First-principles data

r2SCAN ΔSCF on r2SCAN+rVV10 geometries predicts that a C atom (in a molecule with no bond to the surface; bonded to 3 C and Ru; one of 2 alike) of intact adsorbed Ru(EtCp)2 on amorphous HfO₂ surface at a coverage of 6.7 OH per nm² (coverage 0.84 × 10¹⁴ cm⁻²) (remark: its lab check passed, but had no case like this; one small patch, and a learned potential made the glass) has a C 1s core ionization energy (relative to the vacuum level of the surface with no adsorbate, calibrated using one experimental peak) of 289.29 eV.